First-principles data

CsCl-type CoSi (space group Pm-3m) was studied in DFT-PBE, where its E_form equals -0.32 eV per atom. Measurements on CoSi (P213) find a formation enthalpy of -100 kJ/mol (298 K).